DFT results

AlCNSi [P3m1] / r2SCAN / E_form: -0.93 eV per atom
Ce2CoSe4 [Pc] / r2SCAN / E(lowest non-altermagnetic order) − E(lowest altermagnetic order): -1.2 meV per magnetic atom
KNbO6RhSr (113) [Fddd] / PBEsol / E_surf: 1.11 J m⁻²
GeMn2Na2O5 [Pnma] / r2SCAN / E_form: -1.86 eV per atom
BBaO4Y [P3_121] / r2SCAN / crystallographic density Dx: 4.91 g/cm3 / energy above the lowest-energy combination of other phases: 19 meV/atom / cohesive energy per atom: 6.70 eV per atom
Cr2F9InO3W2 [R32] / r2SCAN+U / average volume per atom: 13.4 Å³/atom
Mn2O5P [P2_1/c] / r2SCAN+U / largest site-resolved magnetic moment: 4.20 μ_B / volume magnetization μ0M: 0.51 T / absolute DOS spin polarization at EF: 100 % / energy gain of the FM state over the most stable alternative spin configuration: -11 meV per magnetic atom
BeP2N4 [I-4] / r2SCAN / magnetization M: 0.00 μB per atom